Computed values

ordered Zr0.25Ti0.75Ni2 (Immm) by PET-OMat-S (machine-learned potential) => V/N 13.0 A^3/atom
Sb6S4Se2Te3 (Cm), atomically thin sheet, 2-layer stack by r2SCAN+D3(BJ) => harmonic mean of the directional hole effective masses 0.546 m₀
WMnFe4 (F-43m), neutral missing W atom (v_W), calculated in a cell of 24 atoms by TM (remark: doubtful) => total spin moment ms of the cell 43.57 μ_B
Ga4NP2Sb (P3m1), (11-20) surface plane, film 9.5 angstroms in thickness by BLYP => calculated direct band gap 0.725 eV
Ni2CuSb, (110)-oriented slab, thickness ~10 Å, Zn replacing the outermost Cu atoms by HSE => calculated bandgap 0.00 eV
MgLa2Pt3Sn4 (C222), Bi-on-Sn substitution (Bi_Sn) (site 3 of 3), 1 out of 12 by r²SCAN => lattice parameter a 6.397 angstrom, b-axis lattice constant 6.379 angstrom, length of lattice vector c 11.48 angstrom, mean dopant-site bond length (CN = 5) 2.896 angstrom, ΔV_atom/V_atom 0.887 %
YS, (001) film, about 11 Å thick, with Lu for the outermost Y by PBEsol+SOC => mean density of states in a window of roughly ±0.2 eV centred on EF 0.530 states/eV per atom
Mg2SnGeN4 (Pc) by r²SCAN => effective mass of electrons 0.22 m₀
Ta2MoWSi2C6 (Cm) by PET-OMAD-S (machine-learned potential) => GH 65.57 GPa, Hill Young's modulus EH 178.9 GPa, maximum zone-centre vibrational frequency of the computational cell 745.6 1/cm, enthalpy of mixing ΔH_mix from the P3m1 end members TaMoSiC3 and TaWSiC3 -0.797 meV/atom, polycrystalline Poisson's ratio ν (Hill average) 0.364, longitudinal sound velocity vl (polycrystalline) 5.957 km s⁻¹
ErOs2Si2 (I4/mmm) by HSE => mean density of states in a window of roughly ±0.2 eV centred on EF 0.475 states/eV per atom, spin polarisation near the Fermi level -7.27 %, highest spin moment of any atom 3.040 μ_B [measured: ordered moment = 8.24 μB (for Er)]
TiNi2Te3 (P21/m) by DFT-LDA (remark: doubtful: it includes the strain energy of another functional's geometry) => enthalpy of formation -0.39 eV per atom
polonium (Pm-3m), (001) surface plane, film 9.9 angstroms in thickness by r2SCAN+SOC (remark: doubtful) => workfunction 4.08 eV
chromous bromide (P4_2/mnm), (001) surface plane, film 5.6 angstroms in thickness by GGA-PBEsol (remark: doubtful) => workfunction 4.99 eV
MgCd3S3Te (Cm), Bi-on-Te substitution (Bi_Te) (next to 3 Cd and 1 Mg), 1 out of 4 by r²SCAN => lattice parameter a 28.12 angstrom, b-axis lattice constant 4.173 angstrom, length of lattice vector c 7.390 angstrom, mean dopant-site bond length (CN = 4) 2.815 angstrom, ΔV_atom/V_atom 0.018 %
Cd2Zn4SeTe5 (P3m1), neutral missing Cd atom (v_Cd) (site 1 of 2), 36 atoms per supercell, pure elements as reference by PET-OMat-S (machine-learned potential) => formation enthalpy 1.71 eV
In3Ga3As2Sb4 (P3m1), Al-on-In substitution (Al_In) (site 1 of 3), 1 out of 9 by HSE (remark: doubtful: it includes the strain energy of another functional's geometry) => substitution energy -0.34 eV
Ca5Au4In (P4/mmm) by r²SCAN => V/N 24.4 A^3/atom
Cd2HgZnTe4 (Pmm2), I substituting for Te (next to 2 Cd, 1 Hg and 1 Zn), 1 in 16 by r2SCAN+SOC => calculated largest gap near EF 0.515 eV, calculated energy separation between the highest filled and lowest empty states 0.000 eV
Pb4SnS4Se (C2), In-on-Sn substitution (In_Sn), 1 out of 5 by PET-OMAD-S (machine-learned potential) => substitution energy 0.06 eV
Ga3Al3N4P2 (P3m1), neutral missing N atom (v_N) (site 3 of 4), 36 atoms per supercell, pure elements as reference by HSE (remark: doubtful: it includes the strain energy of another functional's geometry) => formation enthalpy 4.25 eV
Bi3Sb3S4Te5 (P1), atomically thin sheet, 1 ML by HSE06+D3 => calculated bandgap 1.31 eV
Ti2VC (P6_3/mmc), (11-20) surface plane, film 7.3 angstroms in thickness by HSEsol (remark: doubtful: it includes the strain energy of another functional's geometry) => surface energy 2.20 J/m^2
ScRh2Si (I4/mmm) by GGA-PBEsol => mean density of states in a window of roughly ±0.2 eV centred on EF 0.280 states/eV per atom, average Fermi velocity 6.513 10⁵ m/s
RhPt3 (R-3m), (11-20) surface plane, film 8.2 angstroms in thickness by vdW-DF-cx => mean density of states in a window of roughly ±0.2 eV centred on EF 1.949 states/eV per atom